Computed values

According to r²SCAN, Ca2MnO3 in Fddd, #70 has a net moment of 0.0 μB/atom. According to HSE06, graţianite (Bi2MnS4) has a computed least direct gap of 2.12 eV. According to HSE06, LiAuO in I4/mmm has a computed band gap of 1.8 eV. According to r²SCAN+rVV10, Cs2AgAsSe4 in Fddd, #70 has a net moment of 0.0 μB/atom. At the r²SCAN+rVV10 level, Nb4SiTe4 in P4/mcc shows a density of 5.66 g/cm³, an energy above competing phases of 19 meV/atom, a cohesive energy of 5.35 eV/atom and a states at Fermi level of 0.17 per eV per atom. At the r²SCAN level, LiYPb in P63mc, #186 shows an energy of formation of -0.7 eV/atom. At the HSE06 level, LiCuO in I4/mmm shows a computed band gap of 2.3 eV. According to PBE, YV4Fe8 in I4/mmm has a density of 7.27 g/cm³, an energy above competing phases of -1 meV/atom, a cohesive energy of 5.13 eV/atom and a states at Fermi level of 1.15 per eV per atom. At the r²SCAN+U+rVV10 level, MnFeCl6 in P1, #1 shows a density of 2.89 g/cm³ and an energy above competing phases of 5 meV/atom. At the r²SCAN level, Na3Fe2O3N in P21, #4 shows a computed band gap of 2.1 eV. According to PBE, BeAl2SeS3 in R-3m, #166 has a volume of 17 Å³/atom. At the HSEsol level, RbAgHgTe2 in P3m1, #156 shows a computed band gap of 0.0 eV. At the r²SCAN level, C14 Laves phase TiFe2 in P63/mmc (no spin) shows a density of 7.41 g/cm³, a cohesive energy of 4.56 eV/atom and a states at Fermi level of 1.37 per eV per atom. According to r²SCAN+U, manganese(II) chromate in Cmmm, #65 has a bulk modulus of 240 GPa. According to r²SCAN+U+rVV10, nickelous chloride in Imm2, #44 has a density of 3.72 g/cm³ and an energy above competing phases of 114 meV/atom. As measured, NiCl2 (R-3m) has a density of 3.55 g/cm³. At the r²SCAN level, EuMgHF3 in Cmc21, #36 (remark: the magnetic order is undecided) shows a largest atomic moment of 6.72 μB, a magnetisation of 1.05 T and a lead of parallel spins over the best other order of 0.0 meV per magnetic atom. According to PBEsol, ThUSb2As2 in I4/mmm, #139 has an energy to lift an f electron into the empty bands, in the Hubbard-I limit of 3.9 eV. At the r²SCAN level, Li4Hf4Os3 in I4/mmm, #139 shows a volume of 18 Å³/atom. According to HSEsol, BaCdOTe in P63mc has a computed least direct gap of 2.49 eV, a density of 5.98 g/cm³ and an energy above competing phases of -50 meV/atom. According to PBE, Ca2Zn3Al in R-3m, #166 has an energy of formation of -0.3 eV/atom. According to HSE06, K2NaLaP2 in Ibam has a computed band gap of 1.9 eV. According to r²SCAN+U+rVV10, NaMnRuBr6 in P312 has a volume of 27 Å³/atom. At the PBE level, CaFe3Ti4O12 in Im-3, #204 shows an energy of formation of -2.4 eV/atom. According to PBE, TbNiIn in P-62m, #189 has a density of 8.97 g/cm³, an energy above competing phases of -14 meV/atom and a states at Fermi level of 0.90 per eV per atom.